C5H9N2NaO6 (P-1, triclinic)
functional: r2SCAN+rVV10
c_V(298 K): 1.23 J/(g K)

Sr4Zr4O11 (Pm, monoclinic)
functional: r²SCAN
centroid of the phonon DOS: 285 cm⁻¹
Debye characteristic temperature from the first moment of the phonon spectrum: 547 K
maximum phonon gap width Δω_max: 0 cm⁻¹
E_ZPE: 53.0 meV atom⁻¹
c_V(298 K): 0.443 J/(g K)

CuCoGeS4 (Imma, orthorhombic)
functional: r²SCAN
phonon free energy at 50 K: 47 meV atom⁻¹
phonon free energy at 100 K: 45 meV atom⁻¹
phonon free energy at 200 K: 34 meV atom⁻¹
phonon free energy at 298 K: 13 meV atom⁻¹
phonon free energy at 600 K: -90 meV atom⁻¹
phonon free energy at 1000 K: -284 meV atom⁻¹

Hf5S8 (R-3m, rhombohedral)
functional: r²SCAN
dν/dP of the highest-wavenumber mode: 7.8 cm-1/GPa
−d ln ω_max/d ln V: 1.59
smallest Gruneisen parameter of phonon modes at 50 cm-1 and above: 0.42
K_0: 81 GPa

Cs2S2 (Immm, orthorhombic), conduction-band electrons
functional: r2SCAN + SOC
Seebeck coefficient at 300 K and a carrier concentration of 1e+18 cm⁻³: -507 μV/K
Seebeck coefficient at 300 K and a carrier concentration of 1e+19 cm⁻³: -311 μV/K
Seebeck coefficient at 300 K and a carrier concentration of 1e+20 cm⁻³: -135 μV/K
Seebeck coefficient at 300 K and a carrier concentration of 1e+21 cm⁻³: -36 μV/K

AlVAsO6 (P4_2nm, tetragonal)
functional: r2SCAN+U
mean onsite force constant of the aluminum atoms: 297 N/m
mean onsite force constant of the vanadium atoms: 412 N/m
mean onsite force constant of the arsenic atoms: 514 N/m
mean onsite force constant of the oxygen atoms: 284 N/m

Si2SeS3 (Cm, monoclinic)
functional: HSE06
high-frequency dielectric constant ε_∞: 4.02
n: 2.00
birefringence magnitude: 0.382
sub-bandgap reflectance: 0.112
electronic dipole polarizability: 18.2 Å³ per formula unit

MnC4H4O4·4H2O (P-1, triclinic)
functional: r2SCAN+U+rVV10
c_V(298 K): 1.14 J/(g K)